Computed values

Calculations on the reaction [CHO2]* + Ru(tmm)(CO)3 → [CHO2]Ru(tmm)(CO)2* + CO (Ru(tmm)(CO)3 = tricarbonyl(trimethylenemethane)ruthenium) at a full inhibitor layer of HCOOH (bound by HCOOH + OH* → CHO2* + H2O; 1.4 per nm²) on amorphous SiO$_2$ with a methylated surface, used as a model of SiOCH, having 2.8 Si-CH$_3$ and 1.4 OH per square nanometer (1.45 nm² cell, gas at 10 Pa) with transition-state theory on r2SCAN+rVV10 (remark: not checked against measurements; an unconfirmed saddle; one patch of a glass that a learned potential made; the slab may have a lower form; with estimated vibrations) yield a log10 of net reaction events per site per second at 150 °C, disregarding competing reactions of -18.6, a log10 of net reaction events per site per second at 250 °C, disregarding competing reactions of -15.2 and a log10 of net reaction events per site per second at 350 °C, disregarding competing reactions of -12.8.
With transition-state theory on HSE06-D3(BJ)//r2SCAN+rVV10, we obtain for the reaction [C4H9S]* + HfCp2Me2 → Me* + [C4H9S]Hf(C5H5)2Me (HfCp2Me2 = bis(cyclopentadienyl)dimethylhafnium) at a full inhibitor layer of butanethiol (bound by BuSH + OH* → C4H9S* + H2O; 3.3 per nm²), less one molecule per cell, on amorphous HfO$_2$ with 6.7 OH/nm² (1.19 nm² cell, gas at 10 Pa) (remark: not checked against measurements; an unconfirmed saddle; one patch of a glass that a learned potential made; with estimated vibrations) a log10 of net reaction events per site per second at 150 °C, disregarding competing reactions of -15.2, a log10 of net reaction events per site per second at 250 °C, disregarding competing reactions of -11.4 and a log10 of net reaction events per site per second at 350 °C, disregarding competing reactions of -8.8.
With transition-state theory on optB88-vdW//r2SCAN+rVV10, we obtain for the reaction Ru(dmbd)(CO)3 → Ru(dmbd)(CO)3* (between the inhibitors; Ru(dmbd)(CO)3 = tricarbonyl(2,3-dimethylbutadiene)ruthenium) at a full inhibitor layer of aniline (bound by aniline → C6H6N* + ½ H2; 1.9 per nm²) on bare Ru(0001) (1.57 nm² cell, gas at 10 Pa) (remark: not checked against measurements; from a constrained structure, not a true saddle; other bonds change too; the top may be a constrained point on the way into the layer; with estimated vibrations) a log10 of net reaction events per site per second at 150 °C, disregarding competing reactions of 2.3, a log10 of net reaction events per site per second at 250 °C, disregarding competing reactions of 1.4 and a log10 of net reaction events per site per second at 350 °C, disregarding competing reactions of 0.8.
Calculations on the reaction Ta(NMe2)5 → Ta(NMe2)4* + NMe2* (Ta(NMe2)5 = pentakis(dimethylamido)tantalum) at a full inhibitor layer of aniline (bound by aniline → C6H6N* + ½ H2; 2.0 per nm²) on bare tungsten(110) (1.48 nm² cell, gas at 10 Pa) with transition-state theory on rev-vdW-DF2//r2SCAN+rVV10 (remark: not checked against measurements; a product has no bond to the surface, and might desorb; the product can fall back, so it assumes a further step that takes 1 s; with estimated vibrations) yield a log10 of net reaction events per site per second at 150 °C, disregarding competing reactions of -14.3, a log10 of net reaction events per site per second at 250 °C, disregarding competing reactions of -13.1 and a log10 of net reaction events per site per second at 350 °C, disregarding competing reactions of -13.6.
Calculations on the reaction N-H* + Hf(MeCp)2Me(OMe) → N-Hf(MeCp)2Me* + MeOH (Hf(MeCp)2Me(OMe) = methoxo(methyl)bis(methylcyclopentadienyl)hafnium) at a full inhibitor layer of acetic acid (bound by AcOH + NH2* → C2H3O2* + NH3; 4.3 per nm²), less one molecule per cell, on amorphous Si3N4 with 4.3 NH2 and 4.3 NH per nm² (1.16 nm² cell, gas at 10 Pa) with transition-state theory on optB88-vdW//r2SCAN+rVV10 (remark: not checked against measurements; a spectator ligand has slipped on or left its metal; its edge-sharing tetrahedra may be unusually reactive; one patch of a glass that a learned potential made; the slab has a lower form; with estimated vibrations) yield a log10 of net reaction events per site per second at 150 °C, disregarding competing reactions of -19.1, a log10 of net reaction events per site per second at 250 °C, disregarding competing reactions of -16.2 and a log10 of net reaction events per site per second at 350 °C, disregarding competing reactions of -14.4.
With transition-state theory on r2SCAN+rVV10, we obtain for the reaction O-H* + MoF6 → O-MoF5* + HF at a full inhibitor layer of acetic acid (bound by AcOH + OH* → C2H3O2* + H2O; 5.4 per nm²) on amorphous Al2O3 with 7.2 OH per nm² (1.11 nm² cell, gas at 10 Pa) (remark: not checked against measurements; from a constrained structure, not a true saddle; one patch of a glass that a learned potential made; the constraint may raise the top; the reference layer relaxed to a lower form; the slab has a lower form; the true top may be higher; with estimated vibrations) a log10 of net reaction events per site per second at 250 °C, disregarding competing reactions of -23.0, a log10 of net reaction events per site per second at 400 °C, disregarding competing reactions of -18.2 and a log10 of net reaction events per site per second at 550 °C, disregarding competing reactions of -15.0.